When the point defect V_Hf^{×} (site 2 of 2) in PtHf3Se8 (space group P-3m1) (36 atoms per supercell, pure elements as reference) is calculated with r²SCAN+D3(BJ), the formation enthalpy is 8.27 eV.

We ran HSE06 on Na substituting for Ca in Ca3InO (space group Pm-3m) (8.33% Na) and found that its density of states N(E) averaged over approximately EF ± 0.4 eV is 0.356 states/eV per atom.

We ran optB88-vdW on ZrSc12Mg3 (space group P4/mmm) and found that its density of states N(E) averaged over approximately EF ± 0.4 eV is 1.643 states/eV per atom.

When the W5V3 (110) surface (space group P4/mmm) (4.4 Å thin film) is calculated with HISS, the density of states N(E) averaged over approximately EF ± 0.2 eV is 0.902 states/eV per atom.

We ran PBEsol on the point defect Li_Si in alpha-quartz silica (space group P3221) (8.33% Li doping) and found that its total magnetization of the cell is 3 μ_B and its max. atomic spin moment ms is 0.525 μ_B.

When the point defect P_S in a sheet of niobium disulfide (site fraction 1/24) is calculated with MACE-MPA-0 (machine-learned potential) (remark: doubtful: the cells may differ in a second way, such as a distortion that only some of them made, so their differences needn't come from the stated change), the substitution energy is 1.43 eV.

When strontium triarsenide (space group C2/m) is calculated with optB88-vdW, the density of states N(E) averaged over approximately EF ± 0.4 eV is 0.125 states/eV per atom.

When the Al6Ga2Co (001) surface (space group Immm) (12.4 Å thin film) is calculated with r²SCAN+rVV10, the density of states N(E) averaged over approximately EF ± 0.2 eV is 0.378 states/eV per atom.

We ran HSE06 on the Al2Cr (001) surface (space group I41/amd) (17.3 Å thin film) and found that its density of states N(E) averaged over approximately EF ± 0.2 eV is 0.345 states/eV per atom, its spin polarisation in the vicinity of the Fermi level is -18.55 % and its max. atomic spin moment ms is 3.810 μ_B.

We ran HISS on the AlGaS2Se (010) surface (space group Cm) (11.2 Å thin film) and found that its calculated energy band gap is 3.32 eV.

When the point defect V_Sc^{×} in FeScGe (space group P4/nmm) (24 atoms per supercell, pure elements as reference) is calculated with PBEsol, the formation enthalpy is 3.29 eV.

We ran HSE06 on Sb substituting for Bi in PtBiSe (space group P213) (1 in 8) and found that its density of states N(E) averaged over approximately EF ± 0.4 eV is 0.356 states/eV per atom.